the (110) ScAlN2 surface (No. 123) (10.7 Å film) was studied in HSE06, where its computed band-gap energy equals 2.49 eV. Within HSE06@PBE, the (11-20) Al2AsSb surface (No. 156) (6.3 Å film) is found to have a computed band-gap energy of 1.11 eV.